Calculations on CoBi3 (space group P-3m1) with r²SCAN+rVV10 yield a V/N of 29 Å³/atom.
With r²SCAN, we obtain for Ba3LaGaIr2O12 (space group R3m) a V/N of 13 Å³/atom.
With r²SCAN, we obtain for LiScCo2Pd2Sn2 (space group P4mm) a V/N of 15 Å³/atom.
With r²SCAN, we obtain for BeAl2SiN4 (space group Pc) a V/N of 9 Å³/atom.
Calculations on Ag2ZnSb (space group P-1) with r²SCAN+rVV10 yield a V/N of 19 Å³/atom.
Calculations on NiHf2N2 (space group I4/mmm) with r²SCAN yield a V/N of 12 Å³/atom.
Calculations on Hf3MoN6 (space group Ia-3) with r²SCANh yield a V/N of 12 Å³/atom.
Calculations on NaReSiO6 (space group P-1) with r²SCAN yield a V/N of 15 Å³/atom.
Calculations on L12 Mn3Ge (space group Pm-3m) with r²SCAN yield a V/N of 14 Å³/atom.
With r²SCAN+rVV10, we obtain for Co3Al2 (space group I4/mmm) a V/N of 11 Å³/atom.
Calculations on Ba2ZrMoO6 (space group P4/mmm) with HSE06 yield a V/N of 14 Å³/atom.
Calculations on YNbPd2Se5 (space group P1) with r²SCAN+rVV10 yield a V/N of 23 Å³/atom.